First-principles data

[hybrid DFT (HSE06)] monoclinic W4CuAgGa2 (No. 6): formation energy from the elements = 0.20 eV/atom
[DFT (PBEsol)] trigonal MgSnZnSe3 (No. 156): formation energy from the elements = -0.67 eV/atom